DFT results

Within HISS+SOC, K2CdSnS4 in I-4, #82 (at p = 2 GPa) is found to have a calculated smallest direct gap of 3.373 eV. Within r2SCAN+D3(BJ), ordered NaBa0.5Sr0.5Sb in P-4m2, #115 is found to have a hole mass (harmonic mean over directions) of 1.085 m_e. Within PBEsol+DMFT, rhombohedral trinickel carbide (uniaxial strain ∥ [11-20]: -1%) is found to have a largest lasting moment of a d shell in the paramagnet of 0.070 μB, a largest instantaneous moment of a d shell of 1.051 μB and a mass enhancement of the quasiparticles of 1.347. RbK2Nb3O9 in P3m1, #156 was studied in DFT (PBEsol), where its formation energy equals -2.6 eV per atom. Within DFT (PBEsol), TiTaWAl in Pmmm, #47 (remark: without LO-TO splitting) is found to have a highest zone-center phonon frequency of 356 cm⁻¹. ordered HfPtZn0.5Hg0.5 in C2/m, #12 (+1.6% biaxial (001) strain at constant perpendicular cell length) was studied in r2SCAN meta-GGA, where its density of states within about 0.2 eV of the Fermi level equals 0.354 states/eV per atom, its energy relative to the unstrained cell equals 10.05 meV/atom and its mean in-plane stress, positive in tension equals 5.429 GPa. Within r2SCAN meta-GGA, Ti2Ta4N3 in Cm is found to have a density of 12.34 g/cm³, a mean distance to the nearest neighbour of 2.114 Å, a lattice constant a of 5.270 Å, a lattice constant b of 9.055 Å, a lattice constant c of 4.861 Å and a β of the conventional cell of 90.73 °. 1T-HfSe2 in P-3m1 (+1% uniaxial strain along [0001]) was studied in sX-LDA, where its calculated band gap equals 0.7 eV. Experimentally, unstrained HfSe2 (P-3m1) has a band gap of 1.13 eV. Within PET-OMAD-S (machine-learned potential), NaLi3Be2S4 in Cm (remark: without LO-TO splitting) is found to have a highest zone-center phonon frequency of 596 cm⁻¹. Within DFT-LDA, Mg2Zn3S5 in R3m (remark: doubtful: it includes the strain energy of another functional's geometry) is found to have a formation energy of -1.1 eV per atom. Within DFT (PBEsol), LaNiSi2 in R3m, #160 (lattice parameters set to SrNiSi2 values) is found to have a density of states within about 0.2 eV of the Fermi level of 0.574 states/eV per atom, a mean Fermi velocity of 3.520 10⁵ m/s, a Drude plasma energy (mean over directions) of 3.512 eV, a Drude plasma energy (in the basal plane) of 3.799 eV, a Drude plasma energy (along c) of 2.853 eV and a resistivity times mean free path, ρλ (mean over directions) of 17.74 10⁻¹⁶ Ω m². Within DFT-LDA, TaNi5 in Cmmm, #65 is found to have a density of states within about 0.2 eV of the Fermi level of 0.791 states/eV per atom. InGaP2 in P3m1 (at 1 GPa) was studied in DD-r2SCANH, where its calculated smallest direct gap equals 1.549 eV. Experiment gives Ga0.5In0.5P (alloy, F-43m) at ambient pressure a band gap of 1.9 eV (298 K, direct, disordered, lattice-matched to GaAs, spectroscopic ellipsometry). Ba2Co2OSe2F2 in I4/mmm was studied in SevenNet-l3i5 (machine-learned potential), where its bulk modulus equals 70 GPa. copper cyanide (CuCN) in R3m, #160 was studied in G0W0+BSE, where its binding energy of the lowest direct exciton equals 1.205 eV, its energy of the lowest bright exciton equals 3.525 eV and its refractive index at 589 nm with excitons equals 2.072. Experiment gives CuCN (orthorhombic, C2221) a refractive index of 1.73 (at 589 nm, least principal value). Within DFT-LDA, Heusler FeCo2Ge (+2.4% uniaxial deformation along [110], cell otherwise fixed) is found to have a density of states within about 0.2 eV of the Fermi level of 1.445 states/eV per atom, a mean Fermi velocity of 1.851 10⁵ m/s, a spin polarisation near the Fermi level of -70.51 %, a largest spin moment on one atom of 2.588 μB, an energy relative to the unstrained cell of 6.092 meV/atom and a uniaxial stress, positive in tension of 7.747 GPa.